Formula	Symmetry	System	Theory	Remark	Result
baddeleyite-type hafnia	-	Nb_Hf–Sc_Hf, charge -1, spin 1/2, about C1 symmetry, nucleus: O with 3 Hf at 2.15 to 2.26 Å and 1 Nb at 2.17 Å, 2.17 Å from the atom with the most spin	DD-PBE0 on HSE06 geometries	-	isotropic ¹⁷O HFCC 1.50 MHz; A_dip(¹⁷O) (A∥ = A_iso + 2A_dip) -3.89 MHz; quadrupolar coupling constant χ of oxygen-17 -1.09 MHz; spin-up minus spin-down electron count in the atom's Voronoi cell 0.035 electrons
wurtzite ZnO	P63mc	Re on Zn's site, charge +3, spin 1, about C3v symmetry, nucleus: O with 4 Zn at 1.93 to 1.99 Å, 3.99 Å from the atom with the most spin, mean of 6 alike	DD-PBE0 on HSE06 geometries	-	isotropic ¹⁷O HFCC -1.31 MHz; A_dip(¹⁷O) (A∥ = A_iso + 2A_dip) -0.32 MHz; quadrupolar coupling constant χ of oxygen-17 -0.37 MHz; spin-up minus spin-down electron count in the atom's Voronoi cell 0.003 electrons
rutile germania	P42/mnm	N_O–v_O, charge 0, spin 1/2, about C2v symmetry, nucleus: O with 3 Ge at 1.87 to 1.93 Å, 1.87 Å from the atom with the most spin, mean of 4 alike	PBEsol on HSE06 geometries	this charge is never the stable one	isotropic ¹⁷O HFCC -41.3 MHz; A_dip(¹⁷O) (A∥ = A_iso + 2A_dip) -4.90 MHz; quadrupolar coupling constant χ of oxygen-17 7.47 MHz; spin-up minus spin-down electron count in the atom's Voronoi cell 0.038 electrons
cubic yttria	Ia-3	Hf_Y–Zr_Y, charge +1, spin 1/2, on the Y site with 6 O at a mean 2.28 Å and the Y site with 6 O at a mean 2.28 Å, about C1 symmetry, nucleus: O with 4 Y at 2.23 to 2.30 Å, 4.45 Å from the atom with the most spin	HSE	-	isotropic ¹⁷O HFCC -10.9 MHz; A_dip(¹⁷O) (A∥ = A_iso + 2A_dip) -3.11 MHz; quadrupolar coupling constant χ of oxygen-17 -0.75 MHz; asymmetry parameter of the electric-field-gradient (EFG) tensor 0.85; spin-up minus spin-down electron count in the atom's Voronoi cell 0.054 electrons; l = 0 projected spin population in the atom's PAW sphere 0.001 electrons
monoclinic zirconium dioxide	-	N_O–N_O, charge -1, spin 1/2, on the O site with 4 Zr at a mean 2.21 Å and the O site with 4 Zr at a mean 2.21 Å, about Ci symmetry, nucleus: O with 4 Zr at 2.15 to 2.30 Å, 2.79 Å from the atom with the most spin, mean of 2 alike	r2SCAN on HSE06 geometries	this charge is never the stable one; in a test radical the isotropic part was over 25% off the all-electron value	isotropic ¹⁷O HFCC -4.20 MHz; A_dip(¹⁷O) (A∥ = A_iso + 2A_dip) -2.65 MHz
anatase titania	I41/amd	vanadium substitutional on Ti, charge -1, spin 1, about C2v symmetry, nucleus: O with 1 V at 1.93 Å and 2 Ti at 1.94 to 1.95 Å, 1.93 Å from the atom with the most spin	HSE	-	isotropic ¹⁷O HFCC 3.04 MHz; A_dip(¹⁷O) (A∥ = A_iso + 2A_dip) -1.91 MHz; quadrupolar coupling constant χ of oxygen-17 -0.98 MHz; asymmetry parameter of the electric-field-gradient (EFG) tensor 0.66; spin-up minus spin-down electron count in the atom's Voronoi cell -0.005 electrons; l = 0 projected spin population in the atom's PAW sphere -0.001 electrons
α-aluminum oxide	R-3c	C_O–Mg_Al, charge 0, spin 1/2, about C1 symmetry, nucleus: O with 3 Al at 1.82 to 2.06 Å and 1 Mg at 2.05 Å, 2.54 Å from the atom with the most spin	r2SCAN on HSE06 geometries	in a test radical the isotropic part was over 25% off the all-electron value	isotropic ¹⁷O HFCC -31.6 MHz; A_dip(¹⁷O) (A∥ = A_iso + 2A_dip) -9.71 MHz
HfSiO4	I41/amd	F on O's site next to Ti on Hf's site, charge 0, spin 1/2, about Cs symmetry, nucleus: O with 1 Si at 1.63 Å, 1 Ti at 2.11 Å and 1 Hf at 2.25 Å, 2.11 Å from the atom with the most spin, mean of 2 alike	PBEsol on HSE06 geometries	-	isotropic ¹⁷O HFCC 4.97 MHz; A_dip(¹⁷O) (A∥ = A_iso + 2A_dip) -0.53 MHz; spin-up minus spin-down electron count in the atom's Voronoi cell 0.001 electrons
ordered Hf0.5Zr0.5O2	Pc	Al_Hf–Al_Zr, polar orthorhombic phase, Hf and Zr in alternate (001) planes, charge -1, spin 1/2, about C1 symmetry, nucleus: O with 2 Hf at 2.00 to 2.19 Å and 1 Zr at 2.14 Å, 2.69 Å from the atom with the most spin	r2SCAN on HSE06 geometries	this charge is never the stable one; in a test radical the isotropic part was over 25% off the all-electron value	isotropic ¹⁷O HFCC -12.8 MHz; A_dip(¹⁷O) (A∥ = A_iso + 2A_dip) -10.8 MHz
bixbyite indium(III) oxide	-	N_O–Zn_In, charge +1, spin 1/2, on the In site with 6 O at a mean 2.19 Å, about C1 symmetry, nucleus: O with 1 Zn at 2.02 Å and 3 In at 2.13 to 2.24 Å, 3.16 Å from the atom with the most spin	DD-PBE0 on HSE06 geometries	-	isotropic ¹⁷O HFCC -9.59 MHz; A_dip(¹⁷O) (A∥ = A_iso + 2A_dip) -3.66 MHz; quadrupolar coupling constant χ of oxygen-17 -2.11 MHz; spin-up minus spin-down electron count in the atom's Voronoi cell 0.021 electrons
alpha-quartz SiO2	P3221	Sn on Si's site next to interstitial Na, charge 0, spin 1/2, about C1 symmetry, nucleus: O with 1 Si at 1.59 Å and 1 Sn at 1.99 Å, 1.99 Å from the atom with the most spin	r2SCAN on HSE06 geometries	in a test radical the isotropic part was over 25% off the all-electron value	isotropic ¹⁷O HFCC -104 MHz; A_dip(¹⁷O) (A∥ = A_iso + 2A_dip) -27.9 MHz
rutile stannic oxide	P42/mnm	vanadium substitutional on Sn, charge 0, spin 1/2, about D2h symmetry, nucleus: O with 1 V at 1.97 Å and 2 Sn at 2.08 Å, 1.97 Å from the atom with the most spin, mean of 4 alike	r2SCAN on HSE06 geometries	in a test radical the isotropic part was over 25% off the all-electron value	isotropic ¹⁷O HFCC 2.74 MHz; A_dip(¹⁷O) (A∥ = A_iso + 2A_dip) -2.21 MHz
magnesia	-	Nb_Mg, charge 0, spin 3/2, about Oh symmetry, nucleus: O with 5 Mg at 2.02 to 2.12 Å and 1 Nb at 2.21 Å, 2.21 Å from the atom with the most spin, mean of 6 alike	PBEsol on HSE06 geometries	-	isotropic ¹⁷O HFCC 1.06 MHz; A_dip(¹⁷O) (A∥ = A_iso + 2A_dip) 2.13 MHz; quadrupolar coupling constant χ of oxygen-17 -0.75 MHz; spin-up minus spin-down electron count in the atom's Voronoi cell 0.111 electrons
beta-gallium(III) oxide	C2/m	Al_Ga–Mg_Ga, charge 0, spin 1/2, on the Ga site with 6 O at a mean 2.00 Å and the Ga site with 6 O at a mean 2.00 Å, about C1 symmetry, nucleus: O with 1 Ga at 1.93 Å, 1 Al at 2.00 Å and 1 Mg at 2.17 Å, with the most spin	PBEsol on HSE06 geometries	-	isotropic ¹⁷O HFCC -21.7 MHz; A_dip(¹⁷O) (A∥ = A_iso + 2A_dip) -75.1 MHz; quadrupolar coupling constant χ of oxygen-17 -6.30 MHz; spin-up minus spin-down electron count in the atom's Voronoi cell 0.513 electrons